DFT results

Ir3Li (Imm2, no. 44) by RPBE + Boltzmann transport (remark: the same calculation in r2SCAN missed its lab check) -> phonon-limited electrical resistivity along a at 673 K 24.7 μΩ·cm, phonon-limited electrical resistivity along b at 673 K 63.8 μΩ·cm, phonon-limited electrical resistivity along c at 673 K 46.0 μΩ·cm, direction-averaged phonon-limited resistivity at 673 K 38.5 μΩ·cm